Computed values

r2SCAN+rVV10 predicts that ClI5Tl2Zr (I4mm, tetragonal) has a heat of formation of -1.04 eV/atom.
r2SCAN with HSE06 band edges predicts that a Br-on-O antisite (Br_O) in BrO4Y3 (Cmcm, orthorhombic) (4c site (0, 0.57, 0.25)) (remark: further charges may be stable) has a full width at half maximum of the emission band at 300 K for hole capture at charge 0 of 0.65 eV.
HSE06 gives the complex formed by Zn incorporated on the In sublattice and Al incorporated on the In sublattice (Zn_In–Al_In) in bixbyite In2O3 (remark: the host may rearrange around Al_In–Zn_In(+1); the host may rearrange around Zn_In(+1)) an association energy for Fermi level at the host's own trapped hole's level (> 0 is attractive) of 0.04 eV.
r2SCAN predicts that CuO9PPb2S (P21/m, monoclinic) has a theoretical electronic band gap of 1.01 eV.